double perovskite TaScBa₂O₆ in Fm-3m; GGA-PBE; mean atomic volume: 14.3 Å³ per atom
Bi₃Ba₄NaO in I4/mcm, [001] axis strained uniaxially by +3%; LDA (VWN); theoretical E_g: 0.24 eV